DFT results

Al3Ni2 in P-3m1, vacant Al site complexed with a Ru interstitial (Vac_Al–Ru_i), vacancy on the 2d Al site, in a hole beside the vacant site; PBEsol (remark: not checked against measurements); formation energy relative to that of Ru on Al's site, at the 2d Al site: -0.04 eV; E_f − E_f,min for Ru sites, Ni-rich limit bounded by zero native defect formation energy: 2.38 eV; E_f − E_f,min for Ru sites, Al-rich limit bounded by zero native defect formation energy: 3.14 eV; formation energy relative to the most stable Ru site, at the midpoint of the chemical potential range: 2.69 eV